Relaxed structures from a DFT study of randomly placed Nb atoms on Al sites in Al (Fm-3m); 5.8 per 100 lattice sites

They can include metastable forms, forms that only their symmetry keeps from distorting, and reference structures, such as a clean host or a free molecule. Many lattices were held, and may come from another functional. Learned potentials proposed many of the starting structures, and made any amorphous part.

A periodic cell (196 Al and 12 Nb atoms), relaxed in PBEsol with the lattice free:
208
Lattice="4.0268 -10.0817 9.9787 4.0114 -8.0656 -11.9686 14.0896 6.0583 0.0109" pbc="T T T"
Al 4.052 -8.04 -11.955
Al 6.079 -8.058 -9.961
Al 18.108 -4.017 -10.004
Al 16.067 -2.02 -9.997
Al 8.081 -6.089 -9.942
Al 12.039 -6.034 -9.934
Al 10.023 -3.997 -9.928
Al 14.083 -4.029 -9.94
Al 6.013 -10.058 -7.983
Al 6.068 -6.051 -7.958
Al 14.102 -6.025 -7.953
Al 18.131 -6.009 -7.997
Nb 8.006 -4.063 -7.989
Al 16.12 -4.001 -7.974
Al 16.078 -0.007 -8.017
Al 10.109 -10.095 -7.914
Al 4.008 -8.053 -7.95
Al 8.09 -8.114 -7.928
Al 12.077 -8.025 -7.913
Al 10.029 -6.054 -7.936
Al 12.081 -3.989 -7.923
Al 14.123 -1.972 -7.907
Al 8.041 -1.998 -6.058
Al 6.008 -12.063 -5.952
Al 10.021 -12.125 -6.006
Al 12.09 -10.076 -5.994
Al 6.02 -8.061 -5.96
Al 14.129 -8.026 -5.992
Al 18.143 -8.036 -5.966
Al 8.103 -6.068 -6.007
Al 12.033 -6.005 -5.984
Al 16.134 -6.02 -5.984
Al 6.041 -4.03 -5.993
Al 10.031 -3.97 -6.02
Al 12.044 -1.967 -5.955
Al 8.061 -10.06 -5.948
Nb 10.119 -8.074 -5.949
Al 4.011 -6.029 -5.948
Al 14.086 -3.961 -5.945
Al 18.104 -4.002 -5.931
Al 16.104 -1.966 -5.898
Al 14.079 0.026 -5.91
Al 16.072 1.984 -5.933
Al 10.073 -14.083 -4.012
Al 8.009 -12.074 -4.003
Al 12.056 -12.079 -4.009
Al 16.114 -12.08 -3.992
Nb 6.024 -10.079 -3.986
Al 10.13 -10.084 -4.007
Al 14.117 -10.033 -3.995
Al 4.027 -8.06 -3.983
Al 8.078 -8.138 -4.027
Al 16.112 -8.071 -4.008
Al 12.094 -8.041 -4.006
Al 10.052 -6.07 -3.992
Al 14.075 -6.064 -4.01
Al 6.13 -6.021 -4.02
Al 18.128 -6.027 -3.967
Al 16.067 -4.056 -3.982
Al 4.011 -4.038 -3.964
Al 8.085 -4.039 -3.998
Al 12.042 -3.993 -3.96
Al 6.016 -2.065 -3.997
Al 8.043 -0.036 -3.989
Al 18.098 -10.105 -3.949
Al 20.097 -8.116 -3.943
Al 10.034 -2.029 -3.937
Al 14.104 -1.963 -3.932
Al 11.981 -0.02 -3.936
Nb 16.113 0.045 -3.866
Al 14.071 2.012 -3.923
Al 10.108 -16.092 -1.991
Al 8.034 -14.104 -2.005
Al 12.072 -14.087 -1.997
Al 16.055 -14.093 -1.965
Nb 18.051 -12.157 -1.994
Al 5.999 -12.093 -2.02
Al 10.03 -12.081 -1.981
Al 14.084 -12.076 -1.989
Al 8.032 -10.102 -2.015
Al 20.052 -10.122 -1.962
Al 12.079 -10.012 -1.963
Al 6.033 -8.084 -2.039
Al 10.067 -8.1 -1.974
Al 18.074 -8.024 -1.979
Al 4.1 -6.059 -2.013
Al 8.088 -6.137 -2.015
Al 12.055 -6.071 -1.981
Al 16.093 -6.064 -1.994
Al 6.052 -4.064 -2.022
Al 1.991 -3.995 -1.971
Al 10.031 -4.016 -2.001
Al 14.094 -4.02 -1.986
Al 18.096 -4.021 -2.003
Nb 7.983 -2.061 -2.035
Al 3.971 -2.016 -2.002
Al 12.097 -1.985 -1.968
Al 16.126 -2.023 -2.001
Al 9.981 -0.055 -1.968
Al 6.048 -0.038 -2.024
Al 14.066 0.023 -1.957
Al 16.122 -10.071 -1.942
Al 14.098 -8.054 -1.933
Al 12.045 1.99 -1.921
Al 14.078 4.052 -1.943
Nb 12.071 -12.038 -0.085
Al 8.047 -4.043 -0.061
Nb 16.139 0.021 -0.069
Al 8.047 -16.137 -0.016
Al 10.088 -14.106 -0.011
Al 7.99 -12.111 0.009
Al 6.005 -10.075 0.024
Al 10.052 -10.101 0.016
Al 18.06 -10.08 -0.027
Al 14.113 -10.045 0.022
Al 8.031 -8.115 0.019
Al 20.096 -8.083 -0.026
Al 4.049 -8.027 -0.013
Nb 16.079 -8.02 0.027
Al 18.081 -6.056 0.005
Al 6.122 -6.044 -0.009
Al 10.012 -6.027 -0.002
Al 14.081 -6.038 0.004
Al 4.026 -4.04 -0.037
Al 12.06 -3.986 -0.039
Al 16.099 -4.032 -0.004
Al 6.051 -2.058 -0.034
Al 9.98 -2.053 -0.022
Al 2.018 -1.961 0.012
Al 14.105 -1.949 -0.005
Al 8.01 -0.052 -0.029
Al 4.054 -0.02 -0.024
Al 11.973 -0.048 0.018
Al 6.035 2.016 -0.013
Al 9.993 1.978 0.022
Al 14.11 2.001 0.01
Al 12.049 4.044 0.017
Al 16.153 -12.129 0.069
Al 12.02 -8.002 0.053
Al 10.045 -12.134 1.937
Al 12.099 -10.047 1.932
Al 2.012 -4.044 1.948
Al 7.994 -14.145 1.984
Al 5.969 -12.135 2.01
Nb 14.122 -12.044 1.991
Al 8.024 -10.132 2.016
Al 16.058 -10.06 1.971
Al 10.036 -8.05 2.017
Al 18.063 -8.081 2.016
Al 6.047 -8.043 2.023
Al 14.065 -8.009 1.994
Al 8.073 -6.051 2.039
Al 16.099 -6.072 2.021
Al 4.035 -6.013 1.957
Al 12.047 -5.974 1.99
Al 6.08 -4.048 2.001
Al 10.01 -4.017 1.98
Al 14.124 -3.994 1.952
Al 18.075 -4.006 1.991
Al 4.05 -2.051 1.98
Al 12.05 -2.018 1.998
Al 16.117 -1.94 1.971
Al 6.059 -0.041 2
Al 9.998 -0.046 2.009
Al 14.109 0.031 1.977
Al 12.066 1.994 1.951
Al 8.044 -2.018 2.079
Al 8.011 -12.147 4.007
Al 6.004 -10.09 3.981
Al 10.099 -10.14 3.951
Al 14.056 -10.077 3.983
Al 8.066 -8.128 4.015
Al 12.067 -8.061 4.002
Al 4.007 -8.045 3.989
Al 18.095 -6.078 4.032
Al 6.067 -6.045 4.003
Al 10.059 -6.024 4.042
Al 14.098 -6.02 3.995
Nb 8.049 -4.052 4.01
Al 3.974 -4.032 3.998
Al 12.097 -4.013 3.981
Al 16.126 -4.021 3.968
Al 10.056 -2.025 4.034
Al 14.126 -1.994 3.975
Al 12.111 0.03 4.001
Al 16.087 0.026 4.028
Al 16.054 -8.087 4.093
Al 14.142 -4.034 5.945
Al 6.008 -12.065 5.985
Al 8.057 -10.124 5.977
Al 6.05 -8.053 5.971
Al 10.08 -8.116 5.978
Al 3.993 -6.055 6.023
Al 16.093 -6.051 6.037
Al 8.088 -6.037 5.97
Al 12.067 -6.014 5.991
Nb 10.11 -4.002 6.031
Al 18.108 -4.012 6.014
Al 12.11 -2.012 5.959
Al 16.099 -2.04 6.013
Al 14.041 -8.075 6.051
Al 8.074 -8.058 7.944
Al 6.047 -10.042 7.992
Al 4.033 -8.071 8.015
Al 12.039 -8.016 8.001
Al 10.056 -6.016 7.979
Al 14.083 -6.025 7.994
Al 16.084 -4.036 8.029

A periodic cell (196 Al and 12 Nb atoms), relaxed in PBEsol with the lattice free:
208
Lattice="4.0453 -8.0006 -12.0735 -12.0061 4.0602 -8.0458 7.9983 12.043 -4.0833" pbc="T T T"
Al -2.089 4.062 -22.135
Al -0.024 6.001 -22.132
Al 6.042 6.063 -20.162
Al -5.963 -1.99 -20.123
Al -3.997 -0.003 -20.103
Al -2.061 2.108 -20.104
Al -0.02 4.045 -20.101
Nb -4.104 4.117 -20.085
Al -2.032 6.045 -20.096
Al 1.974 6.048 -20.095
Al -0.035 8.068 -20.111
Al 6.111 4.045 -18.187
Al 4.036 6.091 -18.166
Al -2.034 8.156 -18.169
Al -6.05 -4.004 -18.074
Al -7.972 -1.98 -18.146
Al -4.01 -1.998 -18.091
Al -2.006 0.002 -18.132
Al 2.02 0.023 -18.084
Al -6.044 0.06 -18.083
Al -4.032 2.073 -18.124
Al -0.045 2.068 -18.131
Al 4.045 2.063 -18.131
Al 2.044 4.04 -18.136
Nb -2.019 4.057 -18.071
Al -0.027 6.006 -18.142
Al -4.013 6.079 -18.1
Al 1.957 8.11 -18.15
Nb -0.013 10.138 -18.141
Al 0.019 0.073 -16.156
Al 4.141 0.062 -16.169
Nb 6.073 2.136 -16.213
Al 8.053 4.048 -16.198
Al 4.09 4.076 -16.171
Al 1.987 6.055 -16.179
Al 6.051 6.145 -16.17
Al -0.018 8.085 -16.191
Al 4.004 8.128 -16.191
Al 1.971 10.099 -16.16
Al -4.04 -3.954 -16.054
Nb -0.014 -3.993 -16.109
Al -1.955 -1.982 -16.127
Al 2.055 -2.023 -16.086
Al -6.037 -1.94 -16.052
Al -3.999 0.048 -16.095
Al -7.995 0.082 -16.066
Al -6.017 2.124 -16.089
Al -2.016 2.066 -16.128
Al 2.026 2.056 -16.14
Al -0.011 4.037 -16.132
Al -3.969 4.081 -16.075
Al -6.006 6.072 -16.07
Al -1.987 6.074 -16.14
Al -3.996 8.106 -16.147
Al -1.962 10.082 -16.132
Al 2.103 0.046 -14.158
Al 6.068 0.13 -14.172
Al 4.123 2.03 -14.18
Al 2.085 4.037 -14.161
Al 6.064 4.059 -14.167
Al 4.045 6.107 -14.219
Al 1.997 8.061 -14.18
Al 0.002 -5.915 -14.094
Al 2.066 -4.009 -14.139
Al -1.957 -3.925 -14.11
Al 0.071 -1.965 -14.146
Al 4.155 -1.962 -14.148
Al -3.964 -1.941 -14.099
Al -1.959 0.039 -14.137
Al -6.01 0.084 -14.075
Al -7.998 2.15 -14.116
Al -3.958 2.067 -14.069
Al 0.031 2.052 -14.108
Al 7.999 2.06 -14.083
Al 10.015 4.021 -14.13
Al -1.984 4.056 -14.067
Al 0.02 6.022 -14.131
Al -3.96 6.069 -14.084
Al 8.03 6.095 -14.138
Al -1.96 8.049 -14.129
Al -6.005 8.134 -14.112
Al 6.055 8.131 -14.134
Al 0.018 10.028 -14.076
Al -3.938 10.055 -14.122
Al -1.918 12.066 -14.099
Al 7.958 -2.01 -14.009
Al -5.96 4.072 -14.044
Al 2.124 -1.962 -12.194
Nb 4.133 0.057 -12.162
Al 2.097 2.012 -12.159
Al 4.053 4.098 -12.194
Al 2.03 6.066 -12.169
Al 6.014 6.114 -12.17
Al 4.021 8.099 -12.184
Al 1.999 10.094 -12.15
Al 2.032 -6.009 -12.119
Al 4.086 -4.074 -12.14
Al 0.073 -3.932 -12.055
Al 6.012 -2.037 -12.13
Al -1.945 -1.945 -12.101
Al -3.99 0.048 -12.1
Al 0.033 0.039 -12.136
Al -8.01 0.087 -12.057
Al -1.964 2.044 -12.081
Al -9.947 2.092 -12.074
Al -6.044 2.076 -12.066
Al 6.022 2.089 -12.072
Al -8.038 4.043 -12.06
Al 0.046 4.044 -12.087
Al 8.006 4.091 -12.091
Al -6.013 6.09 -12.098
Al -1.986 6.051 -12.077
Al 10.025 6.067 -12.118
Al 0.012 8.045 -12.095
Al -4.008 8.104 -12.097
Al 8.072 8.098 -12.125
Al -6.077 10.096 -12.091
Al -1.963 10.074 -12.078
Al -3.984 12.059 -12.132
Al 0.013 12.102 -12.084
Al -1.982 14.062 -12.096
Al -4.026 16.024 -12.126
Al -3.977 4.044 -12.049
Al 2.083 0.017 -10.199
Al 4.017 6.07 -10.185
Al 5.995 8.073 -10.154
Al 4.003 10.094 -10.196
Al 2.111 -3.991 -10.087
Al -3.972 -1.931 -10.09
Al 0.106 -1.942 -10.085
Al 4.023 -1.927 -10.132
Al -6.014 0.043 -10.059
Al -1.948 0.044 -10.086
Al 5.967 0.034 -10.058
Al -3.954 2.028 -10.093
Al 0.105 2.021 -10.105
Al 4.013 2.005 -10.11
Al -6 4.027 -10.078
Al -1.927 4.033 -10.065
Al 2.07 4.059 -10.137
Al 5.972 4.061 -10.098
Al -7.938 6.078 -10.086
Al -3.991 6.075 -10.099
Al 0.023 6.068 -10.071
Al 7.962 6.086 -10.115
Al 10.011 8.033 -10.12
Al -6.036 8.128 -10.082
Al -2.005 8.085 -10.063
Al 2.039 8.079 -10.136
Al -4.046 10.137 -10.069
Al 0.01 10.051 -10.075
Al -1.993 12.085 -10.073
Al 2 12.071 -10.103
Nb -7.977 2.043 -10.014
Al -9.987 3.999 -10.002
Al -0.047 14.089 -10.014
Al 4.035 8.038 -8.167
Al -1.952 -1.937 -8.059
Al 2.062 -1.929 -8.076
Al -4.001 0.058 -8.085
Al 0.033 0.056 -8.059
Al -1.964 2.048 -8.051
Al 2.057 2.015 -8.076
Al -3.988 4.022 -8.112
Al 0.064 4.049 -8.074
Al 4.017 4.061 -8.07
Al -5.998 6.018 -8.076
Al 6.013 6.04 -8.092
Al 2.037 6.085 -8.094
Al 8.068 8.004 -8.087
Al -4.031 8.051 -8.051
Al 2.047 10.022 -8.085
Al 6.034 10.024 -8.136
Al 0.025 12.033 -8.053
Al 4.014 11.993 -8.092
Al 3.987 0.049 -8.012
Al -6.006 2.049 -8.049
Al -8.02 4.022 -8.031
Al -2.007 6.024 -8.036
Al 0.001 8.051 -8.039
Al -2.033 10.061 -8.049
Nb 1.959 0.019 -6.059
Al 0.027 2.048 -6.056
Al 2.04 4.097 -6.112
Nb 4.032 6.125 -6.14
Al 6.084 7.968 -6.077
Al 2.017 8.053 -6.078
Nb 4.116 9.92 -6.127
Al 8.056 9.974 -6.093
Al 5.992 12.028 -6.116
Al 0.032 -1.959 -6.039
Al -2.016 0.053 -6.031
Al 3.982 1.98 -6.025
Al -4.01 2.053 -6.031
Al -6.032 4.012 -6.033
Al -2.016 4.01 -5.985
Al -4.01 5.984 -6.024
Al -0.026 6.027 -6.017
Al 2.01 1.972 -4.054
Al 3.97 4.062 -4.091
Al 2.061 5.98 -4.054
Al 3.945 8.028 -4.09
Al 5.996 9.961 -4.052
Al 0.063 0.003 -4.022
Al -2.002 2.033 -3.998
Al 0.083 3.986 -4.024
Nb 0.007 1.903 -2.008
Nb 2.043 3.882 -2.032

A periodic cell (196 Al and 12 Nb atoms), relaxed in PBEsol with the lattice free:
208
Lattice="0.0286 8.0552 12.1229 0.0094 -12.0128 8.035 16.0168 0.0089 0.0321" pbc="T T T"
Al 12.009 0.015 0.052
Al 0.056 -2.033 2.004
Al 4.021 -2.014 2.011
Al 7.956 -2.036 2.032
Nb 12.049 -2.037 2.01
Al 10.003 -0.062 2.014
Al 2.007 -0.007 2.012
Al 5.994 0.023 2.03
Al 14.045 -0.026 2.061
Al 2.035 -5.995 4.038
Al 4.015 -3.999 4.018
Al 8.017 -4.022 4.005
Al 10.022 -2.018 4.016
Al 0.024 -0.044 4.008
Al 4.017 -0.012 4.047
Al 7.995 -0.003 4.001
Al 11.998 -0.024 4.002
Al 2.034 2.026 4.045
Al 10.008 2.027 4.001
Al 12.012 -3.985 4.058
Al 16.019 -4.01 4.066
Al 2.015 -2.055 4.08
Al 5.999 -2.026 4.058
Al 13.991 -2.022 4.055
Al 6.029 2.049 4.063
Al 13.998 2.015 4.059
Al 6.02 -7.995 6.002
Al 0.012 -6.008 6.006
Al 4.042 -6.003 6.016
Al 8.025 -5.985 6.046
Al 10.018 -3.993 6.049
Al 2.003 -0.054 6.018
Al 10.02 0.018 5.987
Al 13.999 0 6.04
Al 2.044 -7.964 6.082
Al 9.954 -8.004 6.063
Al 14.031 -7.976 6.072
Al 11.984 -6.027 6.082
Al 2.006 -3.991 6.111
Al 6.052 -3.992 6.075
Al 13.983 -3.983 6.095
Al 4.037 -2.039 6.104
Al 8.017 -1.974 6.073
Al 11.97 -1.992 6.108
Nb 15.956 -2 6.061
Al 6.003 0.007 6.07
Al 0.017 2.035 6.081
Al 3.993 2.039 6.091
Al 8.039 2.002 6.055
Al 12.002 2.062 6.07
Al 6.029 4.011 6.145
Al 9.998 4.028 6.122
Al 14.061 4.045 6.129
Nb 7.901 -8.002 8.038
Al 0.075 -0.023 8.044
Al 3.95 0.031 8.036
Al 11.996 0.027 8.044
Al 5.993 -10.01 8.071
Al 9.991 -9.967 8.092
Al 14.039 -9.976 8.117
Al 2.039 -9.935 8.063
Al 12.025 -7.969 8.107
Al 16.007 -7.952 8.093
Nb 4.102 -7.915 8.067
Al 1.985 -5.998 8.101
Al 6.096 -5.952 8.059
Al 9.977 -6.032 8.068
Al 14.015 -5.978 8.098
Nb 4.076 -4.116 8.062
Al 11.999 -3.977 8.131
Al 15.98 -3.957 8.111
Al 8.104 -3.916 8.093
Al 2.013 -2.022 8.068
Al 6.003 -1.988 8.086
Al 10.041 -1.932 8.098
Al 14.027 -1.936 8.123
Al 8.053 0.041 8.075
Al 1.972 2.043 8.096
Al 6.018 2.01 8.097
Al 10.031 2.026 8.107
Al 14.066 2.026 8.124
Al 8.04 4.027 8.132
Al 3.992 4.06 8.123
Al 12.043 4.057 8.126
Al 16.03 4.085 8.219
Al 0.049 -10 10.046
Al 2.036 -4.092 10.022
Al 3.959 -2.036 10.015
Al 4.009 -9.963 10.063
Al 8.012 -9.965 10.056
Al 12.028 -9.955 10.089
Al 6.01 -7.992 10.112
Nb 10.015 -7.971 10.075
Al 14.071 -7.993 10.121
Al 2.003 -7.941 10.06
Al 4.059 -6.017 10.114
Al 8.023 -6.005 10.057
Al 11.988 -5.988 10.097
Nb 15.965 -5.952 10.107
Al 6.032 -3.994 10.069
Al 10.028 -3.955 10.106
Al 14.006 -3.958 10.142
Al 8.041 -1.953 10.09
Al 0.076 -1.95 10.11
Al 12.013 -1.92 10.148
Nb 2.06 0.043 10.087
Al 5.978 0.012 10.053
Al 14.043 0.027 10.093
Nb 9.999 0.058 10.065
Al 0.04 1.996 10.105
Al 3.998 2.038 10.074
Al 8.068 2.046 10.123
Al 12.018 2.005 10.104
Al 6.032 4.029 10.099
Al 2.016 4.128 10.117
Al 10.046 4.09 10.136
Al 14.026 4.106 10.136
Al 4.076 6.069 10.101
Al 8.02 6.056 10.096
Al 11.998 6.108 10.064
Nb 16.028 6.117 10.178
Al 1.984 -6.022 12.047
Nb 16.025 -8.062 12.132
Al 8.049 -7.984 12.125
Al 11.958 -7.976 12.101
Al 6.045 -5.997 12.11
Al 9.992 -6.003 12.086
Al 14.026 -6.032 12.104
Al 0.047 -3.964 12.061
Al 4.002 -4.01 12.11
Al 8.044 -3.965 12.083
Al 12.005 -4.025 12.083
Al 2.058 -1.987 12.068
Al 5.997 -1.972 12.063
Al 14.057 -1.971 12.128
Al 10.08 -1.911 12.106
Al 0.104 0.029 12.122
Al 3.999 0.023 12.095
Al 8.026 0.024 12.069
Al 2.038 2.042 12.075
Al 6.034 2 12.077
Al 10.078 2.006 12.117
Al 14.077 2.058 12.11
Al 4.02 4.047 12.079
Al 8.062 4.048 12.131
Al 0.042 4.067 12.076
Al 12.03 4.12 12.085
Al 6.029 6.018 12.122
Al 2.039 6.069 12.097
Al 10.036 6.06 12.147
Al 14.036 6.089 12.132
Al 4.028 8.026 12.128
Al 4.038 -7.986 12.175
Nb 12.145 0.059 12.162
Al 8.043 8.005 12.163
Al 1.978 -7.952 14.115
Al 4.016 -5.972 14.149
Al 8.035 -5.98 14.124
Al 12.029 -6.015 14.099
Al 16.025 -5.994 14.078
Al 1.98 -4.005 14.126
Al 10.05 -3.957 14.117
Al 14.064 -4.008 14.094
Al 6.038 -3.95 14.108
Al 4.008 -1.996 14.125
Al 12.069 -1.985 14.103
Al 0.059 -1.938 14.123
Al 8.057 -1.932 14.085
Al 6.026 0.038 14.08
Al 10.089 0.021 14.115
Al 0.064 2.01 14.107
Al 8.065 2 14.086
Al 12.073 2.018 14.149
Al 4.009 2.051 14.077
Al 6.026 4.003 14.095
Al 2.023 4.058 14.126
Al 10.064 4.056 14.131
Al 14.084 4.059 14.128
Al 2.052 0.037 14.16
Al 14.058 0.026 14.162
Al 6.044 -5.953 16.13
Al 1.987 -5.939 16.14
Al 10.02 -5.941 16.128
Al 12.047 -3.964 16.128
Al 8.032 -3.921 16.13
Al 6.031 -1.944 16.14
Al 10.04 -1.927 16.147
Al 8.042 0.048 16.114
Al 0.049 0.056 16.145
Al 4.045 0.051 16.084
Al 6.038 2.048 16.115
Al 10.054 2.022 16.131
Al 14.093 -5.955 16.154
Al 4.032 -3.962 16.172
Al 16.045 -3.937 16.195
Al 14.049 -1.954 16.187
Al 2.052 -1.933 16.195
Al 12.046 0.025 16.187
Al 14.037 2.055 16.161
Al 2.054 -3.938 18.166
Al 6.044 -3.937 18.178
Al 10.024 -3.935 18.165
Al 14.035 -3.941 18.174
Al 8.026 -1.954 18.2
Al 0.059 -1.902 18.189
Al 4.054 -1.892 18.184
Al 12.015 -1.896 18.219
Al 0.04 -3.956 20.151
